crystal; symmetry; system; method; result
As2Te3; -; nanosheet, +1.5% uniaxial strain along a shortest lattice vector; DFT-PBEsol; calculated band-gap energy 0.6 eV
rhombohedral NaBiO3; R3c, No. 161; started as R3c; HSE06@PBE; calculated smallest direct gap 1.424 eV